DFT results

the RPA on formation and cohesion (on PBE's orbitals) gives trigonal IrTe₂ (iridium ditelluride) (P-3m1, trigonal) a RPA formation energy of -0.28 eV atom⁻¹ and a RPA cohesive energy of 4.04 eV atom⁻¹.
the RPA on formation and cohesion (on PBEsol's orbitals) predicts that tetragonal Pd₃Sb (I4/mmm, tetragonal) has a RPA formation energy of -0.44 eV atom⁻¹ and a RPA cohesive energy of 3.77 eV atom⁻¹.